{"compound": "Ag at the Σ5 (310)[001] symmetric tilt grain boundary in bcc Mo", "system": "one solute atom per 0.78 nm²", "method": "r2SCAN", "remark": "only its sign was checked against measurements", "Rice-Wang change in cleavage work per impurity atom (negative when embrittling), impurity at its minimum-energy site on either cleaved surface [eV]": -1.80, "areal change in separation energy caused by the solute, for the most favorable site on either fracture surface [J m-2]": -0.37}
{"compound": "fcc Cu symmetric tilt Σ5 (210)/[001] GB with H solute", "system": "1 solute atom per 0.86 nm²", "method": "r2SCAN", "remark": "only its sign was checked against measurements", "Rice-Wang change in cleavage work per impurity atom (negative when embrittling), impurity at its minimum-energy site on either cleaved surface [eV]": -0.44, "areal change in separation energy caused by the solute, for the most favorable site on either fracture surface [J m-2]": -0.08}